Simulation summary

## a-Hf$_{0.5}$Zr$_{0.5}$O$_2$ on a-SiO$_2$, Si atom (bonded to 4 O at 1.57 to 1.73 Å; 2.1 Å from the defect's centre; 1.6 Å into the amorphous SiO2 from the interface) at an O vacancy (charge +2; 3.1 Å into the amorphous SiO2 from the interface) in a stack
HSE06 results
remark: one small model of the interface; includes a wider rearrangement of the stack
intrinsic-atomic-orbital (IAO) charge of Si (ground state): 1.79 e

## Si$_3$N$_4$ capped with SiO$_2$, Si atom (bonded to 3 N at 1.75 to 1.79 Å and 1 Si at 2.43 Å; 1.5 Å from the defect's centre; 0.5 Å into the amorphous Si3N4 from the interface) at an O vacancy (charge 0; 0.3 Å into the amorphous Si3N4 from the interface) in a stack
HSE06 results
remark: one small model of the interface
intrinsic-atomic-orbital (IAO) charge of Si (ground state): 1.07 e

## Si(001) with an overlayer of SiO$_2$, Si atom (bonded to 4 Si at 2.35 to 2.54 Å; 4.2 Å from the defect's centre; 6.6 Å into the Si from the other interface) at interstitial H (charge -1; 8.9 Å into the Si from the interface) in a stack
HSE06 results
remark: one small model of the interface
intrinsic-atomic-orbital (IAO) charge of Si (ground state): -0.13 e

## Si3N4 on the polar faces of GaN, Si atom (bonded to 3 N at 1.73 to 1.77 Å and 1 Si at 2.63 Å; 1.3 Å from the defect's centre; 3.3 Å into the amorphous Si3N4 from the interface at the N face (000-1) of GaN) at an N vacancy (charge -1; 4.0 Å into the amorphous Si3N4 from the interface at the N face (000-1) of GaN) in a stack
HSE06 results
remark: one small model of the interface; a bond of the stack has broken
intrinsic-atomic-orbital (IAO) charge of Si (ground state): 0.98 e

## model 3 of SiO$_2$ on polar 4H-SiC surfaces, Si atom (bonded to 1 H at 1.79 Å and 4 C at 1.89 to 1.93 Å; bonded to the added H; 6.4 Å into the 4H-SiC from the interface at the C face (000-1) of 4H-SiC) at interstitial H (charge -1; 7.0 Å into the 4H-SiC from the interface at the C face (000-1) of 4H-SiC) in a stack
HSE06 results
remark: one small model of the interface
intrinsic-atomic-orbital (IAO) charge of Si (ground state): 1.06 e

## Si(001)/SiO$_2$/HfO$_2$ structure with lanthanum incorporated in the gate dielectric, Si atom (bonded to 4 O at 1.60 to 1.70 Å; 2.5 Å from the defect's centre; 1.1 Å into the amorphous HfO2 from the SiO2/HfO2 interface nearest the channel's upper face) at an O vacancy with added H (charge +3; 2.2 Å into the amorphous HfO2 from the SiO2/HfO2 interface nearest the channel's upper face) in a stack
HSE06 results
remark: one small model of the interface; includes a wider rearrangement of the stack; atoms move off their sites; the passivant doesn't stay bonded at the defect
intrinsic-atomic-orbital (IAO) charge of Si (ground state): 1.72 e

## nitrided SiO2 on Si0.75Ge0.25(110) strained to Si, Si atom (bonded to 3 O at 1.62 to 1.63 Å; 0.0 Å from the defect's centre; 6.1 Å into the amorphous SiO2 from the interface) at a Si dangling bond (backed by three O) (charge 0; spin moment 1 μB; 6.1 Å into the amorphous SiO2 from the interface) in a stack
HSE06 results
remark: one small model of the interface
intrinsic-atomic-orbital (IAO) charge of Si (ground state): 1.38 e

## Si(001) with an overlayer of Si$_4$O$_5$N$_2$, Si atom (bonded to 1 P at 2.26 Å and 3 Si at 2.36 to 2.39 Å; bonded to the added P; 2.1 Å into the Si from the interface) at a Si dangling bond (backed by three Si, a centre of the Pb family) with P in place of the Si (charge 0; 0.9 Å into the Si from the interface) in a stack
HSE06 results
remark: one small model of the interface
intrinsic-atomic-orbital (IAO) charge of Si (ground state): 0.05 e

## (001)-oriented monoclinic HfO$_2$ on amorphous SiO$_2$, Si atom (bonded to 4 O at 1.57 to 1.75 Å; 2.6 Å from the defect's centre; 1.1 Å into the amorphous SiO2 from the interface) at an O vacancy (charge +2; 1.9 Å into the amorphous SiO2 from the interface) in a stack
HSE06 results
remark: one small model of the interface; includes a wider rearrangement of the stack
intrinsic-atomic-orbital (IAO) charge of Si (ground state): 1.80 e

## Si2N2O on Si(001), Si atom (bonded to 1 O at 1.61 Å and 2 N at 1.65 to 1.70 Å; 2.6 Å from the defect's centre; 0.6 Å into the amorphous Si2N2O from the interface) at an O vacancy (charge +2; 2.8 Å into the amorphous Si2N2O from the interface) in a stack
HSE06 results
remark: one small model of the interface
intrinsic-atomic-orbital (IAO) charge of Si (ground state): 1.45 e

## SiO2 on the polar faces of GaN, Si atom (bonded to 1 H at 1.48 Å and 3 O at 1.62 to 1.63 Å; 2.6 Å from the defect's centre; 2.3 Å into the amorphous SiO2 from the interface at the Ga face (0001) of GaN) at an O vacancy (charge +2; 2.5 Å into the amorphous SiO2 from the interface at the Ga face (0001) of GaN) in a stack
HSE06 results
remark: one small model of the interface; a bond of the stack has broken; this charge may be bound only by the small cell
intrinsic-atomic-orbital (IAO) charge of Si (ground state): 1.56 e